r2SCAN+rVV10 run on LuBaLiSe₃ (Cmcm) finished: distance between the nearest lithium and selenium atoms = 2.48 Å, distance between the nearest lutetium and selenium atoms = 2.78 Å, distance between the nearest barium and selenium atoms = 3.25 Å
r²SCAN run on FeNi14Pd (Amm2) finished: distance between nearest nickel atoms = 2.44 Å, distance between the nearest iron and nickel atoms = 2.48 Å, distance between the nearest nickel and palladium atoms = 2.49 Å
r2SCAN+rVV10 run on Hg₃Rb₂I₈ (Cm) finished: distance between the nearest mercury and iodine atoms = 2.70 Å, distance between the nearest rubidium and iodine atoms = 3.69 Å
r²SCAN run on LaNb2Ge2 (I4/mmm) finished: distance between nearest germanium atoms = 2.63 Å, distance between the nearest niobium and germanium atoms = 2.70 Å, distance between the nearest lanthanum and germanium atoms = 3.21 Å
r2SCAN+U run on FeMg₃₀SrO₃₂ (P4/mmm) finished: distance between the nearest iron and oxygen atoms = 1.95 Å, distance between the nearest magnesium and oxygen atoms = 1.96 Å, distance between the nearest strontium and oxygen atoms = 2.29 Å
r²SCAN run on AuLi₂As (Cmcm) finished: distance between the nearest gold and arsenic atoms = 2.51 Å, distance between the nearest lithium and arsenic atoms = 2.65 Å
r²SCAN run on PtNi₃ (Cmmm) finished: distance between nearest nickel atoms = 2.43 Å, distance between the nearest nickel and platinum atoms = 2.54 Å
r2SCAN+rVV10 run on InPb₂Tl₂Br₇ (Imm2) finished: distance between the nearest lead and bromine atoms = 2.83 Å, distance between the nearest thallium and bromine atoms = 3.23 Å, distance between the nearest indium and bromine atoms = 3.37 Å